Simulation summary

According to r²SCAN with HSE06 band edges, a cobalt-for-magnesium substitution in GaMg2PN4 (No. 31) has a (0/+) charge transition level above the VBM of 1.20 eV, a (0/+) charge transition level below the CBM of 2.85 eV, a (−/0) charge transition level above the VBM of 3.54 eV and a (−/0) charge transition level below the CBM of 0.51 eV.
At the DD-RSH-CAM level, a ruthenium-for-barium substitution in tetragonal barium metatitanate (remark: further charges may be stable; By its imaginary polar vibration the perfect crystal would distort at 0 K, and these numbers are for the undistorted form) shows a (2+/4+) charge transition level above the VBM of 1.20 eV, a (2+/4+) charge transition level below the CBM of 3.14 eV, a (+/2+) charge transition level above the VBM of 2.45 eV, a (+/2+) charge transition level below the CBM of 1.89 eV, a (0/+) charge transition level above the VBM of 2.80 eV and a (0/+) charge transition level below the CBM of 1.54 eV.
At the r²SCAN with HSE06 band edges level, a titanium vacancy defect in Sn7TiO16 (No. 71) shows a (0/+) charge transition level above the VBM of 1.32 eV, a (0/+) charge transition level below the CBM of 2.07 eV, a (3−/0) charge transition level above the VBM of 1.86 eV, a (3−/0) charge transition level below the CBM of 1.53 eV, a (4−/3−) charge transition level above the VBM of 2.24 eV and a (4−/3−) charge transition level below the CBM of 1.15 eV.
At the HSE06 hybrid DFT level, interstitial H in β-Li3PO4 (Pmn21) shows a (−/+) charge transition level above the VBM of 4.90 eV and a (−/+) charge transition level below the CBM of 3.11 eV.